Calculated properties

- PdCuSn4 (P4/mmm), on the lattice of PdAgSn4: r2SCAN bulk modulus 55 GPa
- CI3F (Pnma): PBEsol+D3(BJ) formation energy -0.46 eV/atom
- Cu3PtCo3 (R3m): SevenNet-l3i5 (machine-learned potential) bulk modulus 210 GPa
- OsNa2Cl6 (R-3), biaxial ε∥ = -1.5%, (0001) plane: LDA largest spin moment on one atom 1.083 μB
- Lu4AgLi3Se8 (P-3m1): PBEsol calculated smallest direct gap 1.041 eV
- Hf2Ni2Au (P4/mbm), -3% biaxial strain in the (100) plane: HSE06 density of states within about 0.2 eV of the Fermi level 0.335 states/eV per atom, energy relative to the unstrained cell 31.04 meV/atom, mean in-plane stress, positive in tension -10.76 GPa
- KP3O8 (C2/m): r2SCAN volume 12.2 Å³/atom
- LiAg2SbSe4 (I-42m): HSEsol calculated smallest direct gap 1.029 eV, hole mass (harmonic mean over directions) 0.327 m_e
- CoPt2Pd (P4/mmm): LDA density of states within about 0.2 eV of the Fermi level 1.159 states/eV per atom, mean Fermi velocity 3.659 10⁵ m/s, spin polarisation near the Fermi level -18.76 %, largest spin moment on one atom 1.880 μB
- CuZn7O8 (P4/mmm), biaxial ε∥ = -1%, (110) plane: HSE06 largest spin moment on one atom 0.783 μB
- CaCuRbS2 (Cmme): TM volume 27.6 Å³/atom
- CdRb2CsF5 (Immm): HSE06+BSE binding energy of the lowest direct exciton 1.304 eV, energy of the lowest bright exciton 5.479 eV, refractive index at 589 nm with excitons 1.549
- C8H9ClN2O3 (P-1): r²SCAN+D4 calculated smallest direct gap 3.511 eV
- SiSe2 (silicon diselenide) (P-3m1), (0001)-plane biaxial strain: +2.25%, cell clamped out of plane: r²SCAN+rVV10 energy relative to the unstrained cell 13.07 meV/atom, mean in-plane stress, positive in tension 4.184 GPa
- Ti2GaC MAX phase (P63/mmc), +3% biaxial strain in the (11-20) plane: r2SCAN lattice constant a 3.132 Å, lattice constant c 13.76 Å, density 5.147 g/cm³, mean distance to the nearest neighbour 2.311 Å, shortest distance from C to its first shell of neighbours 2.115 Å, longest distance from C to its first shell of neighbours 2.158 Å [measured: unstrained Ti2GaC (MAX phase, P63/mmc): a = 3.07, c = 13.52 Å]
- NiCu2 (P-3m1): vdW-DF2 volume 12.5 Å³/atom
- GaCd3Sr4 (Pmm2): PBEsol density of states within about 0.2 eV of the Fermi level 0.896 states/eV per atom, shear modulus (Hill average) 10.98 GPa, Young's modulus (Hill average) 29.00 GPa, Poisson's ratio (Hill average) 0.320, longitudinal speed of sound in a polycrystal 2.938 km/s, transverse speed of sound in a polycrystal 1.510 km/s
- ordered InP0.5As0.5 (P4/mmm): r²SCAN+D3(BJ) volume 21.4 Å³/atom
- SnAu2Sb (P-6m2): PET-OMat-S (machine-learned potential) elastic constant C44 16.40 GPa, Poisson's ratio (Hill average) 0.380, longitudinal speed of sound in a polycrystal 3.050 km/s, transverse speed of sound in a polycrystal 1.344 km/s, elastic Debye temperature 156.4 K
- Al4CuScGe2 (R-3m), sheared by +3.6% between the [0001] and [11-20] axes: r2SCAN density of states within about 0.2 eV of the Fermi level 0.180 states/eV per atom, energy relative to the unstrained cell 4.619 meV/atom, shear stress 2.289 GPa
- Pd2TiZrSi2 (R3m): r2SCAN electron effective mass 0.96 m_e
- Mn2Al3Ga3 (Cmm2): r2SCAN (remark: doubtful: it includes the strain energy of another functional's geometry) formation energy -0.11 eV/atom
- Pt5Cr (Pm), uniaxial strain ∥ [010]: +1.2%: MS-PBEl density of states within about 0.4 eV of the Fermi level 1.084 states/eV per atom, largest spin moment on one atom 2.869 μB
- TaF3Br (C2/m): rVV10 shear modulus (Hill average) 8.93 GPa, Young's modulus (Hill average) 23.12 GPa, Poisson's ratio (Hill average) 0.295
- MnPdSb4 (P2/m), spins 90° spiral: PBEsol magnetic moment 0.00 μB/atom
- CrTiAs2 (Pmc2_1): r2SCAN (remark: doubtful) magnetic moment 0.77 μB/atom
- Ba2NaO6At (Fm-3m): PBEsol (remark: without LO-TO splitting) highest zone-center phonon 681 cm-1
- FeCN2 (iron carbodiimide) (P6_3/mmc): vdW-DF-cx (remark: not the ground state) calculated band gap 0.00 eV
- Ca2CoAu3 (C2/m): HSE06 density of states within about 0.4 eV of the Fermi level 0.380 states/eV per atom, largest spin moment on one atom 2.058 μB
- Ge8H26Al2N4 (P-1): rVV10 formation energy 0.01 eV/atom
- BaGa2B2O7 (Cmcm), -4.5% biaxial strain in the (001) plane: r2SCAN energy relative to the unstrained cell 38.01 meV/atom, mean in-plane stress, positive in tension -11.04 GPa
- Co3NiGe3Si (R3): PET-OMat-S (machine-learned potential) lowest optical phonon at the zone centre (negative if imaginary) 132.8 cm⁻¹